DFT results

## adsorbate-free W(110), Cl atom (bonded to 3 W of the surface) of reacted SiCl2 (split into ClSi (on W) and Cl (on W)), surface coverage 0.88 nm⁻²
RPBE ΔSCF on r2SCAN+rVV10 geometries results
remark: not checked against measurements; other products may be lower
core-level Cl 2p3/2 binding-energy shift (relative to Cl bonded to Si in gaseous SiCl2, after adding the adsorbate-free surface's work function): -1.75 eV

## short-circuited Mo(110)/wurtzite Al0.67Sc0.33N(0001)/Mo(110) capacitor, 8 cation planes thick, ordered alloy with zigzag chains of the rarer cation, bcc Mo strained to fit the film, abrupt single-domain model, with 1/3 N removed for each outermost cation at its top interface, polarized away from the top interface, planes counted from the interface that the polarization points away from
r2SCAN+rVV10 results
remark: not checked against measurements
mean cation Bader charge in cation plane 7: 2.22 e
mean cation Bader charge in cation plane 8: 2.03 e

## a 3-atom Zn cluster on bare C54-TiSi2(001), lowest form found, including any reaction with the surface
r2SCAN+rVV10 results
remark: it reacts with the surface, and a lower structure may well be missing; the thin slab distorts; the surface is metastable, as it has a lower form
shortest Zn-Zn distance within the cluster: 2.50 Å
shortest distance to a surface Si atom: 2.38 Å
net Bader charge on the cluster: -0.27 e
net Hirshfeld spin moment on the cluster: 0.0 μB
adhesion energy against the free cluster frozen in this shape (positive if bound): 4.85 eV

## sapphire (alumina), complex formed by copper in an interstitial position and a calcium atom occupying an aluminum lattice site, charge +1, spin 1/2, about C1 symmetry, nucleus: O with 4 Al at 1.88 to 2.09 Å and 1 Cu at 2.02 Å, 2.02 Å from the atom with the most spin
PBEsol on HSE06 geometries results
isotropic ¹⁷O hyperfine coupling a: -10.9 MHz
axial ¹⁷O hyperfine coupling b (A∥ = a + 2b): -7.79 MHz
quadrupole coupling eQVzz/h of ¹⁷O: 1.68 MHz
net spin on the atom (in its Voronoi cell): 0.040 electrons

## carbon-bridged OSG (SiCOH) with bridging CH2:O = 1:3 (model Si32C16O48H32), reaction Si-C + H2S → Si-SH + H-C of one molecule with one Si-C bond, site selected for a low-lying product state, Si–C distance 1.9 Å, first shell of 1 O and 3 C for the attacked Si, 2 H and 2 Si for the leaving C, Si–C–neighbor angles 108°, 109°, 117°
PBE0-D3(BJ) on r2SCAN+rVV10 geometries results
remark: barely checked against measurements; the glass is a bond-switching model; probably about 0.2 eV too low, to judge by coupled cluster on molecules
transition-state energy (relative to the free gas and the empty glass): 2.50 eV
activation barrier (from the molecule's lowest state beside the bond): 2.68 eV

## rupture of the Ge–N bond of GeF3-NHGe(OH)3 (a molecular model of the oxidised surface of germanium nitride) by the OH⁻ anion in water, explicit solvation by 3 further H2O, 1 mol dm⁻³ etchant, associative mechanism as an alternative to the lowest route found
PBE0-D3(BJ)/SMD//B3LYP-D4 results
remark: this method missed its lab check; rough, as a constrained structure stands in for a saddle
Gibbs energy barrier at 25 °C (largest rise from the reactants or any minimum reached first): 37.4 kJ/mol

## monoclinic hafnium oxide, complex formed by a lutetium atom occupying a hafnium lattice site and an aluminum atom occupying a hafnium lattice site, charge -1, spin 1/2, about C1 symmetry, nucleus: Hf with 7 O at 2.02 to 2.30 Å, 2.14 Å from the atom with the most spin
DD-PBE0 on HSE06 geometries results
remark: this charge is never the stable one
net spin on the atom (in its Voronoi cell): -0.016 electrons

## silicon (space group Fd-3m), Tl dopant on the Si lattice site at the positive (interstitial) Frank partial, Burgers vector 1/3⟨111⟩, line along ⟨110⟩, fault plane (111), core structure: 5/7 ring, with every atom fourfold, one defect per 15.4 Å of line
HSE06 on r2SCAN geometries results
remark: not checked against measurements
most stable charge state (at the core, Fermi level at mid-gap): 1 e
most stable charge state (in the bulk, Fermi level at mid-gap): -1 e
transition level above the bulk valence band (+1/-1, at the core): 0.67 eV
transition level above the bulk valence band (0/-1, in the bulk): 0.20 eV

## substitutional Ru on W sites at the (103)[010] symmetric tilt grain boundary of C11b-WSi2, solute coverage of one atom per 1.00 nm²
r²SCAN results
remark: not checked against measurements
segregation energy from a substitutional site in bulk WSi2 (negative if bound) (most stable site): -0.39 eV

## hexagonal gallium nitride, complex formed by lithium in an interstitial position and an iron atom occupying a gallium lattice site, charge 0, Cs symmetry, local vibrational mode: the 2nd highest of 6, mostly of atoms other than the defect's Li
PBEsol at r2SCAN's lattice results
remark: may lie within the host's longitudinal optical band
harmonic wavenumber: 728 cm-1

## C (space group Fd-3m), W on C's site, charge +2, W relaxed off the site
GGA-PBEsol results
remark: from a small supercell, whose images affect the defect strongly
on-site force constant of W (softest direction): 34.8 eV/Å²
on-site force constant of W (intermediate direction): 77.2 eV/Å²
on-site force constant of W (stiffest direction): 77.2 eV/Å²

## Ru(10-10) with 4.4 F per nm² on its terrace, etch step *RuF4 + *F → RuF5(g) (the Ru is an adatom, and takes F from the terrace), 0.92 nm² cell
rev-vdW-DF2//r2SCAN+rVV10 results
remark: not checked against measurements; its electronic state is in doubt; other bonds change too; r2SCAN+rVV10's magnetism here may be an artefact
reaction energy (to the adsorbed products, before desorption): 0.15 eV

## the reaction N2H4* → 2 NH2* on Mo(321) precovered with 9.0 CO per nm², 1.11 nm² cell
optB88-vdW//rev-vdW-DF2 results
remark: the same calculation in rev-vdW-DF2 missed its lab check on clean surfaces' barriers; the layer has a lower arrangement that the search missed; counts from the reactant's rearranged layer; the search may have missed a lower arrangement of the layer; any barrier to entering the layer is left out
energy of the transition state relative to the gas-phase reactant: -1.97 eV

## amorphous In-Zn oxide (In:Zn = 1:5), Zn atom (bonded to 4 O; to 5 O without the defect; 3.88 Å from the defect) at interstitial H (charge -1; as a hydroxyl; nearest metals Zn at 2.3 Å, Zn at 2.3 Å, Zn at 2.6 Å, In at 2.6 Å and In at 2.6 Å)
r²SCAN results
remark: such values missed their lab check; a learned potential made the glass; metals trap two of the electrons, and in HSE06 such forms are almost never as stable as charge +1
quadrupole coupling C_Q of ⁶⁷Zn: -20.7 MHz
field-gradient asymmetry η: 0.68

## MgZnO2 (Pmc21) with 12.5% of the Zn sites occupied by Sb (2.6×10²¹ cm⁻³), ordered alloy, neutral dopant supercell, cell not relaxed after doping (undoped r2SCAN lattice), m site, no spin-orbit
TASK on r2SCAN geometries results
remark: not checked against measurements; the host is distorted throughout the cell; another form is close in energy, and other methods may prefer it; one dopant per cell can't show mixed charge states
number of free carriers per dopant in the host's bands: 0.00

## Si(001)–SiO2 interface model 3, O atom (bonded to 2 Si at 1.64 to 1.65 Å with an angle of 142°; 2.3 Å from the defect's centre; 0.1 Å into the Si from the interface) at a regular Si-Si bond with added O (charge 0; 1.5 Å into the Si from the interface) in a stack
HSE results
remark: one small model of the interface
intrinsic-atomic-orbital (IAO) charge of O (ground state): -0.89 e

## luzonite-type Ga3AlAs4, sulfur atom occupying an arsenic lattice site, ordered alloy, chemical potentials referenced to the elemental phases
HSE results
remark: not checked against measurements
formation energy with Fermi level in mid gap: -0.24 eV
most stable charge with Fermi level in mid gap: 1 e
formation energy with Fermi level at valence band top (charge +1): -1.08 eV

## InP (space group F-43m), interstitial Cu at the perfect screw dislocation, Burgers vector 1/2⟨110⟩, line along ⟨110⟩, core structure: glide set, reconstructed with a double period, one defect per 16.7 Å of line
HSE06 on r2SCAN geometries results
remark: not checked against measurements
most stable charge state (at the core, Fermi level at mid-gap): 1 e
most stable charge state (in the bulk, Fermi level at mid-gap): 1 e
transition level above the bulk valence band (+1/-1, at the core): 1.08 eV

## Pca2_1 HfO2(001) ferroelectric capacitor with Co-terminated CoSi2(001) electrodes under short-circuit boundary conditions, single-domain film of 8 cation layers, abrupt interfaces, fluorite CoSi2 coherently strained to the film, cubic fluorite as the polarization reference
LDA on r2SCAN+rVV10 geometries results
remark: not checked against measurements; the electrode is strained by up to 5.6%
out-of-plane electric field in the film (negative if it opposes the polarization): 8.7 MV/cm

## amorphous In-Ga-Zn oxide (In:Ga:Zn = 5:1:6), O atom (neighbours Zn at 2.03 Å (which has 4 O), In at 2.10 Å (5 O), In at 2.11 Å (6 O), In at 2.17 Å (6 O); 3.94 Å from the defect) at an O vacancy with one H 2.7 Å away (charge -1; as H on metal; the missing O was bonded to 1 In and 3 Zn; the metals nearest to the vacant site are Zn at 1.6 Å, Zn at 1.8 Å, In at 2.0 Å, Zn at 2.2 Å and Zn at 3.1 Å)
r²SCAN results
remark: such values missed their lab check; a learned potential made the glass; it may ionize in a larger cell; metals trap two of the electrons, and in HSE06 such forms are almost never as stable as charge +1
quadrupole coupling C_Q of ¹⁷O: 3.66 MHz
field-gradient asymmetry η: 0.51

## a-GaZnO (Ga:Zn = 5:1), O atom (bonded to 3 Ga and 1 Zn; 3.99 Å from the defect) at an O vacancy holding two H (charge +2; as one H on metal and a hydroxyl; the missing O was bonded to 2 Ga and 1 Zn; nearest metals Ga at 1.8 Å, Ga at 2.1 Å, Zn at 2.5 Å, Ga at 2.9 Å and Ga at 3.1 Å)
HSE06 on r2SCAN geometries results
remark: such values missed their lab check; a learned potential made the glass
quadrupole coupling C_Q of ¹⁷O: -2.60 MHz

## the reaction Al(CH3CH(CH2)CH3)3* → Al(CH3CH(CH2)CH3)2* + CH3CH(CH2)CH3* on Al-terminated NiAl(100)
harmonic transition-state theory on optB88-vdW//rev-vdW-DF2 results
remark: the same calculation in rev-vdW-DF2 missed its lab check on barriers
log10 of the forward rate constant in s⁻¹ (200 °C): 12.4
log10 of the forward rate constant in s⁻¹ (300 °C): 12.4
log10 of the forward rate constant in s⁻¹ (400 °C): 12.5
log10 of the backward rate constant in s⁻¹ (300 °C, per site at unit coverages): 3.6
log10 of the reaction probability per collision from the gas (300 °C): 0.0

## cadmium sulfide (space group F-43m), under (111)[1-10] shear, all other stress components relaxed
r²SCAN results
volume change (at 21% shear strain): -2.3 %
volume change (at 24.5% shear strain): -3.2 %
volume change (at 28% shear strain): -4.3 %
volume change (at 31.5% shear strain): -5.5 %
volume change (at 35% shear strain): -6.7 %
volume change (at 36.8% shear strain): -7.3 %

## a-GaZnO (Ga:Zn = 2:1), Zn atom (bonded to 4 O; 3.41 Å from the defect) at an O vacancy holding one H (charge -1; as H on metal; the missing O was bonded to 2 Ga and 2 Zn; nearest metals Ga at 1.6 Å, Ga at 2.1 Å, Zn at 2.4 Å, Zn at 3.3 Å and Zn at 3.4 Å)
LAK on r2SCAN geometries results
remark: such values missed their lab check; a learned potential made the glass; metals trap two of the electrons; includes a lasting rearrangement of the glass
quadrupole coupling C_Q of ⁶⁷Zn: 18.8 MHz

## amorphous In-Ga-Zn oxide (In:Ga:Zn = 2:1:3), O atom (neighbours Zn at 1.98 Å (which has 4 O), Zn at 1.98 Å (4 O), Zn at 2.09 Å (4 O), In at 2.10 Å (5 O); 2.54 Å from the defect) at an O vacancy (charge +2; the missing O was bonded to 1 In, 1 Ga and 2 Zn; nearest metals Zn at 2.1 Å, Zn at 2.3 Å, In at 2.4 Å, Ga at 2.4 Å and Zn at 3.3 Å)
r²SCAN results
remark: not checked against measurements; a learned potential made the glass; without the cell's charged background, about 0.2 eV higher per unit of positive charge; with the core hole its sign may differ
initial-state O 1s binding-energy shift (relative to its element's mean in the defect-free film): 0.32 eV
initial-state O 1s binding-energy shift (relative to the same atom without the defect): 1.10 eV

## a-GaZnO (Ga:Zn = 1:2), Zn atom (bonded to 3 O; to 4 O without the defect; 3.34 Å from the defect) at an O vacancy holding two H (charge +2; as one H on metal and a hydroxyl; the missing O was bonded to 2 Ga and 1 Zn; nearest metals Ga at 1.9 Å, Ga at 1.9 Å, Ga at 2.9 Å, Zn at 3.0 Å and Zn at 3.3 Å)
HSE06 on r2SCAN geometries results
remark: such values missed their lab check; a learned potential made the glass
quadrupole coupling C_Q of ⁶⁷Zn: 52.1 MHz

## the aqueous oxidation of the Si-H bond of Si(OH)3-H by peracetic acid with HF, 3 further explicit waters, etchant at 1 mol/L, its parts already together, multistep oxidation
ωB97M-V/SMD//B3LYP-D4 results
remark: this method missed its lab check
Gibbs energy of the reactant complex relative to the separated reactants (25 °C): 16.9 kJ/mol
Gibbs energy of the first transition state relative to the separated reactants (Si-O forms and 2 H transfers, 25 °C): 68.1 kJ/mol
Gibbs energy of the intermediate relative to the separated reactants (adduct, 25 °C): 63.2 kJ/mol
Gibbs energy of the second transition state relative to the separated reactants (H-O forms, Si-H breaks and O-O breaks, 25 °C): 103.3 kJ/mol
Gibbs energy of the product complex relative to the separated reactants (25 °C): -458.1 kJ/mol

## hydroxylated α-cristobalite SiO2(101) with 4.9 single silanols per nm², reaction O-H* + Co(acac)3 → O-Co(acac)2* + Hacac (first ligand exchange), 1.63 nm² surface cell
RPBE//r2SCAN+rVV10 results
remark: not checked against measurements
adsorption energy before reaction (negative if bound): 0.33 eV
reaction energy (from the separated reactants to the separated products): 1.00 eV
reaction energy (from the separated reactants to the adsorbed products, before desorption): 1.06 eV
desorption energy of the gaseous product: -0.06 eV

## bare AlN(10-10), F atom (in F4Mo; bonded to Mo, and to Al of the surface; F-Mo 2.17 Å, F-surface Al 1.79 Å; one of 2 alike) of reacted MoF6 (split into F4Mo (on Al and N) and 2 × F (on Al)), coverage 1.08 per nm²
HSE06 ΔSCF on r2SCAN+rVV10 geometries results
remark: its lab check passed, but had no case like this; other products may be lower; less sure, as electrons probably drifted into a level that the hole pulls down
core-level F 1s binding energy (from the vacuum level of the adsorbate-free surface, calibrated to one measured line): 690.64 eV

## GaP (F-43m) with Al on 3.12% of the Ga sites (7.7×10²⁰ cm⁻³), periodic array of neutral dopants, at the undoped r2SCAN lattice, no spin-orbit coupling
r²SCAN results
remark: not checked against measurements
energy of the conduction valley at L relative to the band edge (undoped host): 0.184 eV
change on doping in the energy of the conduction valley at L relative to the band edge: 0.021 eV
energy of the conduction valley at Γ relative to the band edge (undoped host): 0.486 eV
change on doping in the energy of the conduction valley at Γ relative to the band edge: 0.040 eV

## interstitial nitrogen just below the copper (111) surface, 9.9 N/nm² adlayer (5 per cell), weakest-bound atom placed in its most stable position at most 2.15 Å beneath the surface, all others adsorbed
rev-vdW-DF2 results
remark: the layer reconstructs the surface, and other reconstructions may be lower; metastable, as a structure with a displaced host atom lies over 1 eV lower
largest displacement of a host atom (in the cell, from all its N atoms together): 1.54 Å
strain energy of the host lattice (in the cell, from all its N atoms together): 3.50 eV

## CoCl2(10-14) with a single CoCl2 unit added, reaction Co(OCH3)* + Cl* → CoCl(OCH3)(g) at the added Co atom (originally bonded to 4 Cl), 1.49 nm² surface cell
r2SCAN+rVV10 results
remark: not checked against measurements
desorption energy of the etch product: 1.87 eV